Computed values

compound  symmetry  system  functional  remark  result
SbBP₂  P3m1  -  GGA-PBEsol  -  DOS near EF (about ±0.2 eV) 0.247 states/eV per atom; mean magnitude of the group velocity on the Fermi surface 11.81 10⁵ m/s
PtNi3  Cmmm  +4.5% shear strain between [010] and [100]  GGA-PBEsol  -  DOS near EF (about ±0.2 eV) 1.597 states/eV per atom; spin polarisation of the electronic states near the Fermi level -67.57 %; largest local magnetic moment (spin contribution) 0.752 μ_B; strain energy 10.58 meV per atom; shear stress τ 6.388 GPa
HfNbAlC  P-3m1  on the lattice of TiNbAlC  GGA-PBEsol  -  DOS near EF (about ±0.2 eV) 0.339 states/eV per atom
Y₂AlCoO₆  P-6m2  -  GGA-PBEsol  not the ground state  DOS near EF (about ±0.2 eV) 0.390 states/eV per atom; spin polarisation of the electronic states near the Fermi level -84.56 %; largest local magnetic moment (spin contribution) 1.468 μ_B
Ba2CeMoS6  P4/mmm  -  LAK  -  DOS near EF (about ±0.2 eV) 0.344 states/eV per atom
InB₂N₂Sb  P3m1  -  PBEsol+D3(BJ)  -  DOS near EF (about ±0.2 eV) 0.128 states/eV per atom
MoTe₂  -  atomically thin sheet, -1.6% in-plane biaxial strain  GGA-PBE  -  DOS near EF (about ±0.2 eV) 0.266 states/eV per atom
PbSiCSn  R3m  using the GeSiCSn cell parameters  r2SCAN+rVV10  -  DOS near EF (about ±0.2 eV) 0.288 states/eV per atom